r2SCAN+rVV10 run on P42/nmc-phase HfO₂ whose cation sites are 12.5% Sc and whose anion sites are 6.25% F, fully relaxed, single Hf₂₈Sc₄O₆₀F₄ SQS (remark: the tetragonal cell is distorted, and is tetragonal only on average) finished: volume per cation site = 33.16 Å^3
scalar-relativistic ωB97M-V run on isolated Ru⁰–Re⁰ atom pair, zero of energy at infinitely separated atoms, lowest electronic state obtained (remark: not checked against measurements; lacks spin-orbit coupling, which matters here) finished: V(r = 1.8 Å) = -0.077 eV, V(r = 2 Å) = -1.307 eV
r2SCAN+rVV10 run on otherwise adsorbate-free Ge(001)-(2×1), reaction GeH2* → Ge* + H2(g) (elimination from an adsorbed fragment; the group's H leaves with one of its own H atoms) bridging the two atoms of one dimer (Ge and Ge), periodic surface cell, 2.56 nm² (remark: the surface rearranged as it relaxed) finished: d(H–H) at the TS (bond formed) = 1.01 Å, R(Ge-H) in the transition-state geometry, shorter of the two bonds broken = 1.72 Å, TS bond length of the longer of the two Ge–H bonds that are cleaved = 1.81 Å, lower limit of the transition-state imaginary frequency = 749 cm⁻¹
GGA-PBEsol run on W in #229, [11̄1] step on the (110) surface, non-reconstructed (6 5 1̄) vicinal slab, 1 ML step height, 14.2 Å terrace width (remark: such dipoles came out smaller than the few measured ones) finished: step-edge dipole p_step per unit cell along the step (positive if the work function drops) = 0.152 D
a collision-limit estimate on r2SCAN-D4//PBE0-D3(BJ) run on gas-phase reaction GaCl2(NiPr2) → GaCl2 + NiPr2 (remark: not checked against measurements) finished: log10 of the upper limit to the high-pressure-limit rate constant (s⁻¹) at 200 °C = -10.6, log10 of the upper limit to the high-pressure-limit rate constant (s⁻¹) at 300 °C = -5.2, log10 of the upper limit to the high-pressure-limit rate constant (s⁻¹) at 400 °C = -1.4
CCSD(T)//ωB97X-D3(BJ) run on the gas-phase dissociative electron attachment e⁻ + SiF → Si⁻ + F (remark: not checked against measurements) finished: thermodynamic threshold energy at 0 K = 4.64 eV
a collision-limit estimate on ωB97M(2)//PBE0-D3(BJ) run on gas-phase reaction GaCl2Br → GaClBr + Cl (remark: not checked against measurements) finished: log10 of the upper limit to the high-pressure-limit rate constant (s⁻¹) at 200 °C = -27.0, log10 of the upper limit to the high-pressure-limit rate constant (s⁻¹) at 300 °C = -19.3, log10 of the upper limit to the high-pressure-limit rate constant (s⁻¹) at 400 °C = -13.9
transition-state theory on r2SCAN+rVV10 run on amorphous TiO₂ surface with an OH density of 4.1 nm⁻², reaction MoCl5 → MoCl4* + Cl* at a full inhibitor layer of (dimethylamino)trimethylsilane (bound by SiMe3(NMe2) + H* → SiC3H9* + C2H7N; 3.4 per nm²), 1.46 nm² supercell, gas pressure 10 Pa (remark: not checked against measurements; from a constrained structure, not a true saddle; one patch of a glass that a learned potential made; the product can fall back, so it assumes a further step that takes 1 s; the top may be a constrained point on the way into the layer; with estimated vibrations) finished: base-10 logarithm of the per-site net rate in s⁻¹ at 250 °C, assuming no competing reactions = -7.7, base-10 logarithm of the per-site net rate in s⁻¹ at 400 °C, assuming no competing reactions = -9.2, base-10 logarithm of the per-site net rate in s⁻¹ at 550 °C, assuming no competing reactions = -10.0
r2SCAN+rVV10 run on hydrogen-passivated Si₀.₅Ge₀.₅(100)-(2×1) surface with a single H on every dimer atom, tricarbonyl(trimethylenemethane)ruthenium adsorbed, simulation cell cross-section 1.22 nm² (remark: not checked against measurements; one random arrangement of the alloy) finished: adsorption energy for molecular (undissociated) adsorption, negative if favourable = -0.42 eV
DFT-LDA run on wurtzite AlN alloyed with La at 33.3% of the cation sites, (0001) thin film under 0% biaxial strain, one quasirandom Al₃₂La₁₆N₄₈ supercell (remark: not checked against measurements) finished: static dielectric constant in the c-plane, strain-clamped = 16.89, c-axis static dielectric constant, strain-clamped = 18.40
r2SCAN+rVV10 run on polar orthorhombic Hf₀.₅Zr₀.₅O₂ (space group Pca2₁), (111) layer, -3% biaxial strain, one quasi-random Hf₁₆Zr₁₆O₆₄ structure, lowest polarization-inversion path found with no constraint on the path, 32 formula units (remark: not checked against measurements; the path passes a structure below both polar states) finished: switching barrier Eb = 20.1 meV per formula unit
GGA-PBEsol run on hydroxylated α-Al2O3(0001), with 15.3 bridging OH per nm², band of the O-H stretch of hydrogen-bonded OH bonded to two Al and Hf (2 modes per cell) at the reacting site after the step O-H* + HfCl4 → O-HfCl3* + HCl, 1.4 nm² cell (remark: the product may have lower forms) finished: average bond length for the stretching mode = 1.003 Å